Computed values

Q: What does hybrid DFT (HSE06) give for As-site Sn (site 1 of 2) in hexagonal Al3 As2 Sb1 (P6₃mc, No. 186) (1 out of 16)?
A: The calculated largest energy gap near the Fermi level is 1.147 eV and the calculated energy separation between the highest filled and lowest empty states is 0.000 eV.

Task: estimate the DFT (PBEsol) result for FeRh2Al3 (P4/mmm).
Answer: volume 12.5 Å^3/atom

Task: estimate the HSEsol result for Ca-site Cd in tetragonal Au2 Ca1 Sr2 (P4/mbm, No. 127) (1 out of 6).
Answer: electronic density of states near the Fermi level (within about 0.4 eV) 0.495 states/eV per atom

Q: What does PBEsol+DMFT give for L12 VCo₃?
A: The largest paramagnetic-state d-shell local moment at long times is 0.208 μB and the largest instantaneous d-shell magnetic moment is 1.844 μB.

Task: estimate the DFT (r2SCAN) result for La3Pt2NiIn3 (P-62m).
Answer: electronic density of states near the Fermi level (within about 0.2 eV) 0.773 states/eV per atom

Q: What does DFT (r2SCAN) give for Fe3PtPd2Ni2 (Cm)?
A: The electronic density of states near the Fermi level (within about 0.4 eV) is 0.660 states/eV per atom, the spin polarization near the Fermi level is -60.21 % and the highest spin moment of any atom is 3.253 μB.

Task: estimate the hybrid DFT (HSE06) result for the (100) tetragonal Au2 Pd5 V1 surface (I4/mmm, No. 139) (3.9 Å thick).
Answer: calculated band-gap energy 0.00 eV

Task: estimate the DFT (PBEsol) result for neutral antisite Nb on the Hf sublattice (site 4 of 4) in monoclinic C1 Hf4 N4 Nb1 (Cm, No. 8) (supercell size: 30 atoms, reference: pure elements).
Answer: formation energy 1.18 eV

Task: estimate the DFT (r2SCAN) result for the (100) surface of Sc2CuGa2 (P4/mbm) (12.9 Å film).
Answer: mean nearest-neighbor separation 2.614 angstrom, slab thickness d between the centres of the outermost atoms 11.93 angstrom and minimum interatomic distance 2.460 angstrom

Task: estimate the DFT (r2SCAN) result for In-site vanadium in TiAl3-type Pd₃In (1 out of 8).
Answer: substitution energy 1.19 eV

Task: estimate the hybrid DFT (HSE06) result for As-site Si (site 1 of 2) in trigonal Al3 As1 P1 Sb1 (P3m1, No. 156) (1 out of 8).
Answer: substitution energy 2.09 eV

Task: estimate the DFT (r2SCAN) result for Pd8CdGa3 (P1).
Answer: electronic density of states near the Fermi level (within about 0.4 eV) 0.295 states/eV per atom and energy of mixing ΔE_mix (reference states: Pd₂Cd and Pd₂Ga, both in space group C2/m) -0.343 meV atom⁻¹

Task: estimate the DFT (PBEsol) result for trigonal Co1 Fe1 Ni4 (P3m1, No. 156).
Answer: electronic density of states near the Fermi level (within about 0.4 eV) 1.351 states/eV per atom, spin polarization near the Fermi level -52.85 %, isotropic shear modulus μ (Hill approximation) 92.13 GPa, Hill-averaged Young's modulus 242.5 GPa, c11 378.2 GPa and c12 159.8 GPa

Q: What does DFT-LDA give for a neutral H interstitial in tetragonal Hg1 Si1 Te4 Tl2 (I4̄2m, No. 121) (supercell size: 32 atoms, reference: pure elements) (remark: doubtful: it includes the strain energy of another functional's geometry)?
A: The formation energy is 0.47 eV.

Task: estimate the r2SCAN+rVV10 result for a neutral Te-site vacancy (3-fold site) in triclinic Cs1 Mn1 Te2 (P1̄, No. 2) (supercell size: 32 atoms, reference: pure elements) (remark: doubtful: it includes the strain energy of another functional's geometry).
Answer: formation energy 1.16 eV

Task: estimate the DFT (PBEsol) result for Na-site Li (site 1 of 2) in rhombohedral Cl6 K1 La1 Na2 (R3, No. 146) (1 out of 6).
Answer: substitution energy 0.07 eV

Task: estimate the hybrid DFT (HSE06) result for a neutral H interstitial in monoclinic Cl3 Cr1 Rb1 (C2/c, No. 15) (simulation box of 40 atoms) (remark: not the ground state).
Answer: calculated largest energy gap near the Fermi level 2.878 eV, calculated energy separation between the highest filled and lowest empty states 2.878 eV, total spin moment per cell 31 μB and highest spin moment of any atom 3.716 μB

Q: What does DFT (r2SCAN) give for the (101̄1) rhombohedral Co4 Cu1 surface (R3̄m, No. 166) (4.2 Å thick)?
A: The calculated band-gap energy is 0.00 eV.

Task: estimate the hybrid DFT (HSE06) result for In-site Al (next to 4 Po) in triclinic Ag1 At1 In2 Po3 (P1, No. 1) (1 out of 8).
Answer: calculated largest energy gap near the Fermi level 0.437 eV and calculated energy separation between the highest filled and lowest empty states 0.437 eV

Task: estimate the DFT (PBEsol) result for FeRh4Si2 (R-3m).
Answer: minimum optical phonon frequency ω_min at the Γ point (imaginary modes negative) 144.0 cm⁻¹

Task: estimate the mBEEF result for the (10-11) surface of Mo3N2 (R-3m) (9.8 Å film).
Answer: electronic density of states near the Fermi level (within about 0.2 eV) 0.562 states/eV per atom

Task: estimate the PET-OMAD-S (machine-learned potential) result for ScHfIr2 (I4/mmm).
Answer: heat of formation -0.97 eV/atom

Q: What does SOGGA give for the (100) tetragonal Co1 O6 Os1 Sr2 surface (I4/m, No. 87) (8.2 Å thick)?
A: The electronic density of states near the Fermi level (within about 0.2 eV) is 0.894 states/eV per atom, the spin polarization near the Fermi level is -5.58 % and the highest spin moment of any atom is 2.526 μB.

Task: estimate the DFT (r2SCAN) result for the (100) tetragonal Al1 Cs1 Te2 surface (I4/mcm, No. 140) (4.5 Å thick).
Answer: E_vac − E_VBM 5.16 eV

Q: What does HISS give for a substitutional Ga atom (site 2 of 2) in 4H hexagonal Ag (doped with 25% gallium)?
A: The electronic density of states near the Fermi level (within about 0.4 eV) is 0.213 states/eV per atom.

Task: estimate the DFT (PBEsol) result for a neutral La-site vacancy in trigonal Au1 Ir2 La3 Mg3 (P31m, No. 157) (simulation box of 27 atoms).
Answer: electronic density of states near the Fermi level (within about 0.4 eV) 0.570 states/eV per atom

Q: What does DFT (r2SCAN) give for a neutral C interstitial in monoclinic Ag8 La1 Zn4 (C2/m, No. 12) (supercell size: 26 atoms, reference: pure elements)?
A: The formation energy is 2.51 eV.

Q: What does hybrid DFT (HSE06) give for monoclinic Cu2 Mg8 Ni5 Pd1 (P2/m, No. 10)?
A: The electronic density of states near the Fermi level (within about 0.4 eV) is 0.373 states/eV per atom.

Q: What does DFT-LDA give for Ag substituting for Ru (next to 11 Cu and 1 Ru) in Ru3Cu8 (C2/m) (1 in 9)?
A: The electronic density of states near the Fermi level (within about 0.4 eV) is 0.961 states/eV per atom.

Task: estimate the DFT (PBEsol) result for a neutral Al-site vacancy in rhombohedral Al3 Hf2 Rh1 (R3̄m, No. 166) (supercell size: 24 atoms, reference: pure elements).
Answer: formation energy 2.66 eV

Q: What does r2SCAN+SOC give for N-site S in trigonal Hf6 N1 O1 (P3̄1c, No. 163) (1 out of 4)?
A: The electronic density of states near the Fermi level (within about 0.4 eV) is 0.511 states/eV per atom.

Task: estimate the HLE16 result for rhombohedral Cr1 In2 O6 Sc1 (R3, No. 146).
Answer: highest spin moment of any atom 3.258 μB